First-principles data

compound & space group & method & result & measured \\
\hline
antiferroelectric ZrPbO$_3$ & - & r2SCAN & density 8.00 g/cc; signed distance to the hull of all other phases (positive above) 34 meV atom⁻¹; crystal binding energy relative to isolated atoms 6.12 eV/atom & density = 8.3 g/cm³ \\
ReZr$_3$Ba$_2$F$_{20}$ & No. 1 & r2SCAN & shear elastic modulus 18 GPa; Young's modulus (Y) 46 GPa & - \\
CoMn$_3$B$_4$ (012) surface & No. 6 & RPBE & E$_{ads}$(H) from RPBE -0.43 eV; OH adsorption energy (RPBE) -0.56 eV; ΔE(*H) − ΔE(*OH) (GGA-RPBE) 0.13 eV & - \\
Ti3Ir3Al2 & R3m & r2SCAN & shear elastic modulus 117 GPa; Young's modulus (Y) 296 GPa & - \\
UCsSbO$_6$ & No. 74 & r2SCAN & formation enthalpy -2.49 eV/atom & - \\
InAsTe$_3$ & No. 62 & r2SCAN+rVV10 & density 6.04 g/cc; signed distance to the hull of all other phases (positive above) 66 meV atom⁻¹; crystal binding energy relative to isolated atoms 2.80 eV/atom & - \\
Al$_2$BeSiN$_4$ & No. 7 & HSE06 & electron complexity factor (HSE06) 2.1; m$_e$* (HSE06, lightest direction) 0.38 mₑ; HSE06 electron effective mass along the heaviest direction 0.62 mₑ; smallest HSE06-calculated vertical energy difference between the electron band and the next band near the CB edge 0.14 eV; assured HSE06 conduction-band complexity factor 2; assured HSE06 electron DOS effective mass 0.82 mₑ & - \\
IrHf$_{15}$Ge$_{16}$ & No. 8 & PBEsol & formation enthalpy -0.64 eV/atom & - \\
Y$_{27}$GeN$_{26}$ & No. 225 & HSE06 & density 5.86 g/cc; signed distance to the hull of all other phases (positive above) 85 meV atom⁻¹ & - \\
MgZn2Te3 & Imm2 & r2SCAN & formation enthalpy -0.72 eV/atom & - \\
Hf$_5$K$_4$O$_{12}$ & No. 164 & HSE06 & calculated E$_g$^dir 4.73 eV & - \\
PbSc2O2 & I4/mmm & r2SCAN+rVV10 & formation enthalpy -2.72 eV/atom & - \\